* Ba2PdO3 (Immm): DFT (r2SCAN) hole effective mass along the b axis 1.1 m₀, mh* (∥ a) 1.8 m₀
* AuVS2 (P63/mmc): DFT (r2SCAN) hole effective mass in the ab plane 1.6 m₀, c-axis hole effective mass 2.4 m₀